| Formula | Space group | Case | Functional | DOS near EF (about ±0.2 eV) [states/eV per atom] | Near-EF spin polarization [%] | Highest spin magnetic moment among all atomic sites [μB] |
|---|---|---|---|---|---|---|
| NiAg | Pm-3m | (110) surface, 17.0 Å thick layer | PBE | 1.346 | -68.87 | 0.499 |